At the r2SCAN+D3(BJ) level, cubic Cd3CaO4 [Pm-3m] shows a ΔH_mix relative to CaO (Fm-3m) and CdO (Fm-3m) of -10.84 meV/atom.
According to r2SCAN+D3(BJ), CaCdO2 [P4/mmm] has a ΔH_mix relative to CaO (Fm-3m) and CdO (Fm-3m) of -13.74 meV/atom.